Calculations on Bi2InSbTe6 (Cm) with PET-OMat-S+D3(BJ) (machine-learned potential) yield a B0 of 36 GPa.